| formula | space group | method | V/N [Å3/atom] |
|---|---|---|---|
| Y6Ir5Au intermetallic | Immm, No. 71 | r²SCAN | 20 |